Calculated properties

At the DFT-r2SCAN level, Co2HfSi [Cmcm, no. 63] shows a net spin moment of 0.0 μB/atom.

According to PBE0, Ba7Ca8Ni(O2)16 [P1] has a V/N of 15 Å³/atom.

According to DFT-r2SCAN, the (1 0 0) Cu6NbO8 surface [I422, no. 97] has an E_ads of H2O (r2SCAN) of -0.59 eV, an E_ads of NH3 (r2SCAN) of -0.91 eV and a r2SCAN adsorption energy difference (H2O minus NH3) of 0.32 eV.

At the r2SCAN+rVV10 level, the (100) surface of OsIr2 [Cmcm] shows a WF of 5.1 eV.